Simulation summary

formula	space group	case	theory	remark	result
diamond (carbon)	-	Si–N complex (Si_C–N_C), charge 0, spin 1/2, about Cs symmetry, nucleus: Si with 1 N at 1.65 Å and 3 C at 1.73 to 1.74 Å, part of the defect, 2.7 Å from the atom with the most spin	DFT-HSE06	the isotropic part lacks core polarization	²⁹Si a_iso 1.07 MHz; b(²⁹Si) (A∥ = a + 2b) -0.59 MHz
α-quartz SiO2(0001) with 9.7 geminal silanols per nm²	-	C atom (in C12H33HfN4; bonded to 3 H and C; C-C 1.53 Å; one of 3 alike) of reacted Hf(NEtMe)4 (turned into C12H33HfN4 (with H from the slab, on O)), coverage 0.70 per nm²	PBEsol ΔSCF on r²SCAN+rVV10 geometries	not checked against measurements; other products may be lower	C 1s CLS (ref.: C bonded to 3 H and 1 C in gaseous Hf(NMeEt)4) -0.09 eV
amorphous Ga-Zn mixed oxide with a molar Ga-to-Zn ratio of 1:5	-	metal atom (of those within 4 Å) whose 1s level changes most at an O vacancy (charge +2)	HSE06 on r²SCAN geometries	such values missed their lab check; a learned potential made the glass; some sites include a lasting rearrangement of the glass	⁷¹Ga QCC magnitude (C_Q), avg. of 4 sites where the metal is Ga 55.2 MHz; magnitude of the weakest ⁷¹Ga NMR quadrupolar coupling C_Q among 4 such Ga sites 24.6 MHz; maximum absolute ⁷¹Ga quadrupolar coupling constant C_Q among 4 sites where that atom is Ga 67.5 MHz; 1σ dispersion of the absolute quadrupole coupling constant C_Q of gallium-71 over 4 sites occupied by gallium 20.4 MHz
Ca,Ta-codoped polar orthorhombic ZrO2 (Pca2₁) with 6.25% Ca and 12.5% Ta on the cation sites	-	stress-free, one Zr26Ta4Ca2O64 SQS, homogeneous ferroelectric reversal along the tetragonal-mediated path	r²SCAN+rVV10	-	anion switching displacement relative to the cations (mean) 0.554 Å; average dynamical charge per anion along the switching path -1.96 e
substitutional H on an O site in amorphous indium yttrium oxide (In/Y = 5/1)	-	-	HSE06 (relaxed in HSE06)	a learned potential made the glass; not checked against measurements	standard deviation over sites of the reaction energy per H for filling the vacancy from H2 gas, charge state +2 empty and +1 filled, Fermi level at the CBM 0.25 eV
BN	F-43m	O on N's site next to a vacancy of B, charge 0, spin 1, about C3v symmetry, nucleus: B with 4 N at 1.56 Å, 2.88 Å from the atom with the most spin, mean of 6 alike	DFT-HSE06	-	nuclear quadrupole coupling constant of ¹¹B -0.04 MHz; atomic spin population (Voronoi partitioning) -0.002 electrons; integrated p spin density inside the atomic PAW sphere -0.001 electrons
lead zirconate titanate 50/50	R3m	Li substitutional on Ti	DFT-HSE06	this charge state isn't settled	nearest-neighbour Li–O distance, charge state +2 1.93 Å; Li dopant offset from the lattice site at q = +2 0.37 Å; nearest-neighbour Li–O distance, charge state -3 2.01 Å; Li dopant offset from the lattice site at q = -3 0.05 Å
an O vacancy near the interface of amorphous La2O3 on amorphous SiO2	-	4.1 Å into the amorphous La2O3 from interface 1, at a site bonded to 4 La	DFT-HSE06	one site in one model	total spin magnetic moment (q = +1) 1 μ_B; minimum lanthanum–lanthanum separation across the vacancy in the +1 charge state 4.00 Å; largest atomic Hirshfeld spin population, on La, charge state +1 0.26 μ_B
adsorbed Ta 2-mer on O-modified Mo(110) (2×1 adlayer, θ = 1/2, threefold-coordinated sites)	-	energetically lowest form found, including reactive binding to the surface	r²SCAN+rVV10	it reacts with the surface, and a lower structure may well be missing	minimum intra-cluster Ta-Ta bond length 3.03 Å; shortest distance to a surface O atom 1.89 Å; Q_Bader of the cluster 3.11 e; m_s of the cluster (Hirshfeld, net) 0.0 μ_B; energy to detach the cluster from the support with its shape held frozen (positive if bound) 14.28 eV
osmium	P6_3/mmc	F at an interstitial site, lowest-energy site, F coordinated by 4 Os, relative to gas-phase F2	DFT-r2SCAN	not checked against measurements	E_sol (no ZPE) 4.92 eV; dissolution energy including zero-point vibrational energy 4.99 eV
Si(100)-(2×1), with one H on each dimer atom	-	reaction Si-H* + AlMe3 → Si-Me* + AlHMe2 (ligand's swap with surface hydrogen), 1.18 nm² cell	r²SCAN+rVV10	-	length of the newly formed Si–C bond in the product 1.90 Å
cubic scandium sesquioxide	-	vacancy–Mg complex (V_O–Mg_Sc), charge state -1, at the Sc site with 6 O neighbors at 2.12 Å	DFT-r2SCAN	such values missed their lab check	ΔE_B(O 1s) w.r.t. perfect bulk (initial-state approx., 1 atom, 3.5 Å from defect center) -0.15 eV
adsorbed NO on the (100) surface of rhodium	-	1.16 nm² surface supercell	rev-vdW-DF2	at best metastable in rev-vdW-DF2; a forced packing, past saturation	work function at an adsorbate density of 15.5 nm⁻² 6.07 eV; average Bader charge per adsorbate at a coverage of 15.5 nm⁻² -0.31 e
w-ZnO:Ca with Ca at 25% of cation sites	-	(0001) layer biaxially strained by +3%, one quasi-random Zn36Ca12O48 structure, one polar domain	DFT-PBEsol	not checked against measurements	C11 162 GPa; C12 99 GPa; C13 88 GPa; C33 114 GPa; C44 42 GPa
A-type lanthanum sesquioxide	-	N–N complex (N_O–N_O), charge +3, spin 1/2, on the O site with 4 La at a mean 2.39 Å and the O site with 4 La at a mean 2.39 Å, about Ci symmetry, nucleus: O with 6 La at 2.55 to 2.92 Å, 3.29 Å from the atom with the most spin, mean of 4 alike	DFT-HSE06	-	isotropic ¹⁷O HFCC -1.59 MHz; axial component of the ¹⁷O hyperfine tensor, (A∥ − A_iso)/2 -1.43 MHz; C_Q(¹⁷O) -0.91 MHz; EFG asymmetry parameter η 0.46; atomic spin population (Voronoi partitioning) 0.009 electrons; integrated p spin density inside the atomic PAW sphere 0.006 electrons
hafnium(III) nitride	Fm-3m	pure shear stress on the (111) plane in the [11-2] direction	DFT-r2SCAN	-	energy increase ΔE relative to the unsheared crystal at 21% shear strain 277.7 meV per atom; energy increase ΔE relative to the unsheared crystal at 24.5% shear strain 364.3 meV per atom
reaction Al(C2H5)2(Cp)* → Al(C2H5)2* + (Cp)* on Al/Cu-terminated θ-CuAl2(101)	-	-	rev-vdW-DF2	this method puts whole depositions too far uphill	ΔE of reaction with adsorbates at infinite separation -0.10 eV
hydroxylated (-111) surface of monoclinic ZrO2 with 4.5 bridging OH groups per nm²	-	surface O atom (bonded to H and Zr, and to Ta of the adsorbate; donating an H bond to O; 0.9 Å above the adsorbate-free surface's top heavy atom) beside reacted Ta(NMe2)5 (turned into C10H31N5Ta (with H from the slab, on O)), coverage 0.75 × 10¹⁴ cm⁻²	PBEsol ΔSCF on r²SCAN+rVV10 geometries	its lab check passed, but had no case like this; other products may be lower	O 1s BE (vs. E_vac of the adsorbate-free surface, one-point calibration to experiment) 535.74 eV; oxygen 1s core-electron binding energy shift (ΔCEBE) from the same level in the substrate 0.91 eV
gaseous Ru(MeCp)	-	name: (methylcyclopentadienyl)ruthenium	G0W0@ωB97X-D3(BJ)//ωB97X-D3(BJ)	not checked against measurements	electron binding energy of occupied level 13, numbered downward from the highest with degenerate levels taken together 13.8 eV; electron binding energy of occupied level 14, numbered downward from the highest with degenerate levels taken together 14.4 eV; electron binding energy of occupied level 15, numbered downward from the highest with degenerate levels taken together 14.5 eV; electron binding energy of occupied level 16, numbered downward from the highest with degenerate levels taken together 16.5 eV; electron binding energy of occupied level 17, numbered downward from the highest with degenerate levels taken together 17.4 eV; electron binding energy of occupied level 18, numbered downward from the highest with degenerate levels taken together 17.8 eV
outward migration of fluorine at the Si/Ti-terminated (0001) surface of Ti5Si3	-	2.1 F/nm², subsurface (≤ 2.15 Å deep) → surface, most stable site of each	BEEF-vdW on rescaled rev-vdW-DF2 geometries	not checked against measurements; not fully relaxed	overall energy barrier without zero-point correction 0.48 eV
Pca2_1 Hf0.5Zr0.5O2 (001) slab in vacuum (4 cation layers)	-	polar axis along c, alternating Hf and Zr planes, 2 H2O adsorbed per 26 Å² surface cell on each side	r²SCAN on r²SCAN+rVV10 geometries	not checked against measurements; it may have no barrier to the lower form; sensitive to the arrangement of H; only metastable	E_vac at the face with positive polarisation charge referenced to E_vac at the face with negative polarisation charge -0.57 eV
CH3CH(CH3)OH* → CH3CH(CH3)O* + H* on Ru(0001) with 1.3 1,5-cyclooctadiene molecules per nm² preadsorbed	-	1.59 nm² cell, cod: 1,5-cyclooctadiene	harmonic transition-state theory on rev-vdW-DF2	this method missed its lab check on clean surfaces' barriers; any barrier to entering the layer is left out; may be too fast, as any rise to the separated fragments isn't counted	decadic logarithm of the reactive sticking coefficient at 300 °C in the absence of blocking by the layer -0.4
HfO2 with the monoclinic P21/c structure and dual cation substitution by Sc (6.25%) and V (6.25%)	-	stress-free, Hf28Sc2V2O64 SQS supercell, one configuration	DFT (LDA)	not checked against measurements	shortest pseudocubic lattice parameter 5.018 Å; middle pseudocubic lattice parameter 5.117 Å; long-axis lattice parameter of the pseudocubic cell 5.198 Å
rutile SnO2	P42/mnm	Al on Sn's site next to In on Sn's site, charge -1, spin 1/2, about Cs symmetry, nucleus: O with 1 Al at 1.95 Å and 2 Sn at 2.05 to 2.06 Å, 2.68 Å from the atom with the most spin, mean of 2 alike	r²SCAN on HSE06 geometries	-	C_Q(¹⁷O) 4.98 MHz; atomic spin population (Voronoi partitioning) 0.049 electrons